DFT results

## Nb2WMo2 (I4/mmm)
DFT (PBE) results
volume per atom: 16.7 Å³/atom

## Mn$_2$NiCo (Pmm2)
PET-OMat-S (machine-learned potential) results
compression modulus: 137 GPa

## Tl (P63/mmc), +1% biaxial strain in the (0001) plane
PW91 results
density of states within about 0.2 eV of the Fermi energy: 0.445 states/eV per atom
mean Fermi speed: 10.50 10⁵ m/s
average in-plane stress (σ$_{xx}$ + σ$_{yy}$)/2 (tensile > 0): 0.469 GPa

## Ta2Ru2IrCo3 (C2/m)
DFT (PBEsol) results
enthalpy of formation: -0.27 eV per atom

## Tl$_5$RbCl$_5$Br (Pmmm)
B3LYP results
calculated energy gap: 3.87 eV

## AlB5N3P3 (C2)
GFN1-xTB (tight binding) results
remark: doubtful
hole effective mass (harmonic mean over directions): 0.708 mₑ

## CoCu (C2/m)
DFT (PBEsol) results
net spin moment: 0.78 μB per atom

## TiSn$_2$SiO$_8$ (P$\bar{1}$)
DFT (PBEsol) results
crystallographic density D$_x$: 5.784 g/cm^3
mean nearest-neighbor separation: 1.875 Å
unit-cell parameter a: 4.641 Å
b-axis length: 5.418 Å
unit-cell edge length c: 5.448 Å
average of the 6 shortest interatomic distances from the Si site: 1.825 Å